First-principles data

Within LDA, ordered Ta0.75Nb0.25N (Cm, no. 8) is found to have an electronic density of states near the Fermi level (within about 0.4 eV) of 0.176 states/eV per atom.

ScRe6Ge6 (P6/mmm, no. 191) (with the lattice vectors of ScMn6Ge6) was studied in PBEsol, where its electronic density of states near the Fermi level (within about 0.4 eV) equals 0.650 states/eV per atom.